DFT results

| crystal | symmetry | theory | remark | result |
|---|---|---|---|---|
| Y8C3O2 | C2/m | r2SCAN | - | Vzz at the O nucleus -1.05 ×10²¹ V/m²; asymmetry parameter of the electric field gradient at O 0.61; magnitude of the O quadrupole coupling constant 0.647 MHz; max. NQR freq. (O) 0.183 MHz |
| V5Ge3B | P63/mcm | r2SCAN | - | C11 287 GPa; C12 45.0 GPa; C13 62.6 GPa; C33 324 GPa; C44 138 GPa |
| CuAuIn₂S₄ | #42 | r2SCAN shifted to the HSE06 gap | - | a-axis refractive index at 589 nm 3.09; refractive index n along [010] at λ = 589 nm 2.70; RI at 589 nm (along c) 3.07 |
| CaLa₂SiN | #123 | r2SCAN | - | optical dielectric constant (real part, 633 nm) 8.1; ε2 at 633 nm 11 |
| ErNiGa | #62 | r2SCAN | - | erbium 5d density of states at the Fermi energy per eV per erbium atom 0.54; nickel 3d density of states at the Fermi energy per eV per nickel atom 0.40; gallium 4s density of states at the Fermi energy per eV per gallium atom 0.034; gallium 4p density of states at the Fermi energy per eV per gallium atom 0.53 |
| HfTiNi₄ | #216 | r2SCAN | metallic, and in good metals electrons carry most of the heat | Pugh's ductility index (B/G) 2.39; compressional wave velocity 5.56 km/s; shear wave velocity 2.88 km/s; average elastic wave velocity vm 3.22 km/s; Debye temp. 410 K; minimum phonon thermal conductivity 1.1 W/(m K) |
| NdRu₂P₂ | #139 | r2SCAN | - | B0 106 GPa |
| C₉H₁₈N₂O₄ | #4 | HSE06 | - | computed electronic band gap 6.2 eV |
| CaZrRh | #129 | r2SCAN | - | ρλ figure of merit along the worst transport axis 41.3 ×10⁻¹⁶ Ω m² |
| NiAuSn2 | Pmmn | r2SCAN | - | bandwidth of hyperbolic dispersion 0.00 eV; average imaginary part of the interband relative permittivity (800–2500 nm) 47 |
| Co₂PdSe₄ | #12 | r2SCAN | - | magnetization M 0.0 μB/atom |
| Zr₄RhCu₃ | #166 | r2SCAN | - | intensity reflection coefficient at 450 nm 41 %; intensity reflection coefficient at 550 nm 51 %; intensity reflection coefficient at 633 nm 58 %; intensity reflection coefficient at 650 nm 59 % |
| EuCo₂P₂ | #139 | r2SCAN | - | magnetization M 1.6 μB/atom |
| La₃Au₂Si₄ | #12 | r2SCAN | - | C11 161 GPa; C12 62.2 GPa; C13 55.1 GPa; C22 174 GPa; C23 64.5 GPa; C33 173 GPa |
| C₁₄H₁₆O₄ | #2 | r2SCAN+rVV10 | - | V/N 9 Å3/atom |
| monoclinic Rb₂KYF₆ | - | r2SCAN | - | electron effective mass 0.55 mₑ |
| Zr2CuC | Cmcm | r2SCAN | - | n(Zr 4d) per atom summed over filled states 3.0; EF-referenced center of mass of the occupied Zr 4d partial DOS -2.49 eV; n(Cu 3d) per atom summed over filled states 9.7; EF-referenced center of mass of the occupied Cu 3d partial DOS -3.18 eV; n(C 2p) per atom summed over filled states 3.3; EF-referenced center of mass of the occupied C 2p partial DOS -3.15 eV |
| TlIn₅Br₆ | #12 | HSE06 | - | computed smallest valence-to-conduction band separation at the same k-point 1.72 eV; computed band gap in the presence of spin-orbit coupling 1.66 eV; computed min. direct gap (incl. SOC) 1.66 eV |
| CaTiSn(PO₄)₃ | #161 | r2SCAN+U | - | formation energy per atom -2.7 eV atom⁻¹ |
| Ba2Ag4Zn3In | P-4m2 | r2SCAN | - | imaginary part of the interband dielectric function at 3 eV 3.8; imaginary part of the interband dielectric function at 5 eV 4.0 |
| Cs4U(SCN)8 | P4/n | r2SCAN+rVV10 | - | modulus of the U atomic spin moment with SO coupling 1.60 Bohr magnetons; net spin magnetisation including spin-orbit coupling 1.89 μB per formula unit |
| BaZn3Ga4 | P4/mmm | r2SCAN | - | n(Ba 5p) per atom summed over filled states 6.0; EF-referenced center of mass of the occupied Ba 5p partial DOS -13.37 eV; n(Zn 3d) per atom summed over filled states 9.9; EF-referenced center of mass of the occupied Zn 3d partial DOS -7.47 eV; n(Ga 4s) per atom summed over filled states 1.4; EF-referenced center of mass of the occupied Ga 4s partial DOS -5.80 eV |
| Na₅AuO₂Se | #123 | r2SCAN | - | Pugh's ductility index (B/G) 2.28; compressional wave velocity 3.99 km/s; shear wave velocity 2.10 km/s; average elastic wave velocity vm 2.34 km/s; Debye temp. 257 K; minimum phonon thermal conductivity 0.62 W/(m K) |
| BaYCl₅ | #15 | r2SCAN+rVV10 | - | electron effective mass 1.80 mₑ |
| Tl₅Mn₃Cl₁₂ | #189 | r2SCAN+U+rVV10 | - | Mn atomic magnetic moment μ(Mn) 4.44 Bohr magnetons |
| LaNiAl9 | P63/mmc | r2SCAN | - | CIE L* 88; a* coordinate in CIELAB color space 0.00; CIELAB b* (+ yellow, − blue) 3; C*ab 3 |
| Hf7ZrO16 | P-1 | GW (G₀W₀@r2SCAN) | - | VBM quasiparticle weight Z 0.78; spectral weight of the quasiparticle peak at the CBM 0.83; computed band gap in the presence of spin-orbit coupling 6.04 eV |
| BiTe₂Br₄ | #2 | r2SCAN+rVV10 | - | C24 -3.3 GPa; C25 -0.3 GPa; C26 -0.8 GPa; C34 1.2 GPa; C35 -0.4 GPa; C36 0.9 GPa |
| AgGaAl₁₄ | #38 | r2SCAN | - | CIE L* 96; a* coordinate in CIELAB color space 0.00; CIELAB b* (+ yellow, − blue) 0.00; C*ab 0.00 |
| KCrHfS₄ | #10 | r2SCAN | - | average atomic basin volume of potassium from Bader analysis 21.8 Å³; average atomic basin volume of chromium from Bader analysis 9.9 Å³; average atomic basin volume of hafnium from Bader analysis 12.0 Å³; average atomic basin volume of sulfur from Bader analysis 28.9 Å³ |
| NbRuGa | #194 | r2SCAN | - | Vzz at the Nb nucleus 1.66 ×10²¹ V/m²; asymmetry parameter of the electric field gradient at Nb 0.00; magnitude of the Nb quadrupole coupling constant 12.9 MHz; max. NQR freq. (Nb) 2.15 MHz; Vzz at the Ru nucleus 3.66 ×10²¹ V/m²; asymmetry parameter of the electric field gradient at Ru 0.00 |
| RaPtPoO₆ | #149 | r2SCAN | - | computed electronic band gap 1.3 eV |